Simulation summary

We ran r²SCAN ΔSCF on r²SCAN+rVV10 geometries on an O atom (in C2H3O; bonded to C, and to 3 Ta of the surface) of reacted acetic acid (split into C2H3O (on Ta), O (on Ta) and H (on Ta)) on bare θ-TaN(0001), ending in Ta (at a coverage of 1.12/nm²) (remark: its lab check passed, but had no case like this; the surface is metastable, as it has a lower form; other products may be lower) and found that its core-level O 1s binding energy (from the Fermi level, calibrated to one measured line) is 532.27 eV.
We ran DFT-HSE06 on a Ge monovacancy near the interface between GeO₂ and Ge(001) (0.9 Å into the Ge from interface 1, at a site bonded to 2 Ge + 2 O) (remark: one site in one model; one charge is only metastable; the defect moves or rebonds away from this site; includes a wider rearrangement of the stack; not converged with the cell's size; this method missed its lab check) and found that its transition level above valence band of Ge (0/-2) is 0.70 eV, its transition level below conduction band of Ge (0/-2) is -0.03 eV, its transition level above valence band of amorphous GeO2 (0/-2) is 4.25 eV, its transition level below conduction band of amorphous GeO2 (0/-2) is 0.94 eV, its transition level above valence band of Ge (-2/-4) is 0.90 eV and its transition level below conduction band of Ge (-2/-4) is -0.24 eV.
We ran DFT-r2SCAN on an In atom (bonded to 6 O; 2.58 Å from the defect) at two interstitial H from a split H2 (charge 0; as one H on metal and a hydroxyl; the metals nearest to either H are In at 1.9 Å, In at 2.1 Å, In at 2.6 Å, In at 2.6 Å and In at 3.1 Å) in amorphous In₂O₃ (remark: not checked against measurements; a learned potential made the glass; includes a lasting rearrangement of the glass; with the core hole its sign may differ) and found that its initial-state In 1s binding-energy shift (relative to its element's mean in the defect-free film) is -0.39 eV and its initial-state In 1s binding-energy shift (relative to the same atom without the defect) is -0.16 eV.
When hydroxylated MgO(111), with 13.1 bridging OH per nm², after adsorbing 8.7 HCl per nm² (0.92 nm² cell) is calculated with r²SCAN+rVV10 (remark: a rebuilt layer, which a real surface needn't reach; from a provisional projection), the mean ICOHP of the intact back bonds to Mg before the modification (surface O bonded to 1 H of the added atoms) is -1.43 eV and the mean ICOHP of the intact back bonds to Mg after the modification (surface O bonded to 1 H of the added atoms) is -1.05 eV.
We ran harmonic transition-state theory on RPBE//rev-vdW-DF2 on the elementary step SiH₂I₂* → SiHI₂* + H* on the Si termination of NiSi₂(111) at 15.6 nm⁻² Ni precoverage (1.15 nm² surface supercell) and found that its log10 of the backward rate constant in s⁻¹ (300 °C, per site at unit coverages) is 12.2 and its log10 of the reaction probability per collision from the gas (300 °C) is 0.0.
When the reaction O-H* + O-TaCl4* → (O)2TaCl3* + HCl (later ligand exchange; following O-H* + TaCl5 → O-TaCl4* + HCl; the grafted Ta is bonded to one O of the surface; one surface proton has also moved) on amorphous Ta2O5 with 4.7 OH per nm² (1.27 nm² cell) is calculated with rev-vdW-DF2//r²SCAN+rVV10 (remark: not checked against measurements; includes a rearrangement after desorption; may be largely strain; one patch of a glass that a learned potential made), the desorption energy of the gaseous product is 0.03 eV.
We ran r²SCAN molecular dynamics on one impact of a neutral 25 eV Ne atom on clean W(110) (normally incident on a substrate at 0 K, aimed 0.1 Å off the outermost tungsten atom, along a line 0.10 Å from top-layer tungsten and 1.48 Å from tungsten 2.1 Å beneath the top, depths from the outermost substrate atom, negative on the vacuum side) (remark: one trajectory, not a mean) and found that its distance from the projectile to its nearest atom (at 27.3 fs) is 2.31 Å, its distance from the projectile to its nearest atom (at 32.4 fs) is 3.10 Å and its distance from the projectile to its nearest atom (at 37.4 fs) is 3.88 Å.
When an O atom (bonded to C, and to Hf of the surface) of intact adsorbed COS on (1̄11)-oriented monoclinic HfO₂ after surface hydroxylation (2.3 × 10¹⁴ terminal and 2.3 × 10¹⁴ bridging OH groups/cm²) (at a coverage of 0.76/nm²) is calculated with HSE06 ΔSCF on r²SCAN+rVV10 geometries (remark: its lab check passed, but had no case like this; at best metastable, as a reacted form is lower), the core-level O 1s binding energy (from the vacuum level of the adsorbate-free surface, calibrated to one measured line) is 536.99 eV and the core-level O 1s binding-energy shift (relative to the substrate's own line) is 1.80 eV.
When adsorbed SiH₂Cl₂ on a bare α-Al₂O₃ (11̄02) surface (not dissociated, surface concentration 0.82E14 cm-2) is calculated with rev-vdW-DF2//r²SCAN+rVV10 (remark: not checked against measurements), the adsorption energy (negative if bound) is -1.99 eV.
We ran r²SCAN-D4/SMD//B3LYP-D4 with no outer waters on the substitution step from [Ge(C₂H₃O₂)(OH)₄]⁻ to [Ge(C₂H₃O₂)₂(OH)₃]⁻ in water (C₂H₄O₂ consumed, H₂O released) (ligand, in any protonation state: acetate) (remark: not checked against measurements, and ωB97M-V/SMD's mean absolute error on binding constants is 9.3 log units) and found that its log10 of the equilibrium constant at 25 °C is -0.4.
When the reaction Ti(CH₃CH(CH₃)O)4* → Ti(CH₃CH(CH₃)O)3* + CH₃CH(CH₃)O* on Si-terminated C54-TiSi₂(111) precovered with 13.2 H per nm² (1.82 nm² surface supercell) is calculated with rev-vdW-DF2 (remark: this method missed its lab check on clean surfaces' barriers; the surface itself rearranges; the layer has a lower arrangement that the search missed; the saddle has no imaginary mode on a rigid slab; the search may have missed a lower arrangement of the layer; may include a further rebuilding of the surface), the activation barrier from the adsorbed reactant is 1.46 eV.
We ran DFT-r2SCAN on an O atom (bonded to 1 Ga and 3 Zn; 3.20 Å from the defect) at an O vacancy with one H 3.7 Å away (charge -1; as H on metal; the missing O was bonded to 1 In and 2 Zn; the metals nearest to the vacant site are In at 1.7 Å, Zn at 1.8 Å, Zn at 1.9 Å, Zn at 2.5 Å and Zn at 3.2 Å) in a-InGaZnO₄ (low density, 5.24 g/cc) (remark: such values missed their lab check; a learned potential made the glass; metals trap two of the electrons, and in HSE06 such forms are almost never as stable as charge +1) and found that its quadrupole coupling C_Q of ¹⁷O is -2.72 MHz and its field-gradient asymmetry η is 0.57.